DFT results

Q: What does PET-OMat-S (machine-learned potential) give for Zr2MnCu (space group No. 123)?
A: The E_form is -0.16 eV atom⁻¹.

Q: What does LDA give for Sr4Ca4SiGe3 (space group No. 107) (remark: doubtful: it includes the strain energy of another functional's geometry)?
A: The E_form is -0.56 eV atom⁻¹.

Task: estimate the SCAN result for InRhF6 (space group No. 12) (remark: doubtful: it includes the strain energy of another functional's geometry).
Answer: E_form -2.25 eV atom⁻¹

Task: estimate the PBEsol result for Au3In4Sn2 (space group No. 119).
Answer: E_form -0.23 eV atom⁻¹

Task: estimate the MACE-MPA-0 (machine-learned potential) result for Ru2Pt2NiAl5 (space group P4/mmm).
Answer: E_form -0.82 eV atom⁻¹

Task: estimate the r2SCAN result for GaB2P2Sb (space group No. 156).
Answer: E_form -0.02 eV atom⁻¹

Q: What does LAK give for Rb2AgAuH6 (space group No. 139) (remark: doubtful: it includes the strain energy of another functional's geometry)?
A: The E_form is -0.23 eV atom⁻¹.

Task: estimate the rVV10 result for HfSnS4 (space group No. 15).
Answer: E_form -1.04 eV atom⁻¹

Q: What does r2SCAN give for β-SrHN?
A: The E_form is -0.82 eV atom⁻¹.

Task: estimate the PET-MAD-S 1.6 (machine-learned potential) result for WMoC (space group No. 29).
Answer: E_form -0.10 eV atom⁻¹

Q: What does PBEsol give for Gd2GeO5 (space group No. 14)?
A: The E_form is -2.93 eV atom⁻¹.

Task: estimate the vdW-DF-C09 result for Hg3Zn3Se4Te2 (space group No. 8) (remark: doubtful: it includes the strain energy of another functional's geometry).
Answer: E_form -0.30 eV atom⁻¹

Task: estimate the HSE06 result for Sn2TiO4 (space group No. 135) (remark: doubtful: it includes the strain energy of another functional's geometry).
Answer: E_form -2.07 eV atom⁻¹

Task: estimate the r2SCAN+rVV10 result for MnNi4Si5Ge (space group No. 8) (remark: doubtful: it includes the strain energy of another functional's geometry).
Answer: E_form -0.21 eV atom⁻¹

Task: estimate the r2SCAN+rVV10 result for Y2Ni6B (space group Fm-3m).
Answer: E_form -0.36 eV atom⁻¹

Task: estimate the PET-OMat-S (machine-learned potential) result for ScCr3W2 (space group Cm).
Answer: E_form 0.23 eV atom⁻¹

Q: What does PBEsol give for KPbIrH6 (space group P3m1)?
A: The E_form is -0.18 eV atom⁻¹.

Task: estimate the HSE06 result for V5Ru6Zn (space group No. 65) (remark: doubtful: it includes the strain energy of another functional's geometry).
Answer: E_form -0.42 eV atom⁻¹

Q: What does optPBE-vdW give for Mn3Ge (space group No. 221) (remark: doubtful: it includes the strain energy of another functional's geometry)?
A: The E_form is 0.00 eV atom⁻¹.

Experiment gives Pb2SO5 (C2/m) a formation enthalpy of -1182 kJ/mol (298 K).
Task: estimate the r2SCAN result for Pb2SO5 (space group No. 12).
Answer: E_form -1.53 eV atom⁻¹

Task: estimate the HSE06+D3(BJ) result for HfTa2Te6 (space group No. 12) (remark: doubtful: it includes the strain energy of another functional's geometry).
Answer: E_form -0.56 eV atom⁻¹

Task: estimate the r2SCAN+D4 result for a nanosheet of In3Ga3SeTe5 (space group No. 8) (1-layer-thick film).
Answer: E_form -0.40 eV atom⁻¹

Q: What does r2SCAN give for Cu2CdGeS3Se (space group No. 8)?
A: The E_form is -0.51 eV atom⁻¹.

Q: What does PET-OMat-S (machine-learned potential) give for Ni2Cu4Al (space group R3m)?
A: The E_form is -0.04 eV atom⁻¹.

Q: What does rVV10 give for a sheet of PtSe2 (space group R-3m) (1 layer)?
A: The E_form is -0.22 eV atom⁻¹.

Task: estimate the PET-OMat-S (machine-learned potential) result for Y3Ir2AgIn3 (space group No. 189).
Answer: E_form -0.62 eV atom⁻¹

Task: estimate the rVV10 result for a nanosheet of GeAsSe (space group No. 12) (1-layer-thick film).
Answer: E_form 0.03 eV atom⁻¹

Task: estimate the optB88-vdW result for HfZr2TiN4 (space group No. 187) (remark: doubtful: it includes the strain energy of another functional's geometry).
Answer: E_form -1.97 eV atom⁻¹

Task: estimate the r2SCAN+SOC result for Pd5Sn (space group No. 67) (remark: doubtful: it includes the strain energy of another functional's geometry).
Answer: E_form -0.36 eV atom⁻¹

Q: What does r2SCAN+SOC give for MgPdAuZn (space group No. 216)?
A: The E_form is -0.55 eV atom⁻¹.

Q: What does SOGGA give for Zr8Zn4InGa3 (space group No. 71) (remark: doubtful: it includes the strain energy of another functional's geometry)?
A: The E_form is -0.42 eV atom⁻¹.

Q: What does MACE-MPA-0 (machine-learned potential) give for CdHfTiO5 (space group No. 36)?
A: The E_form is -2.87 eV atom⁻¹.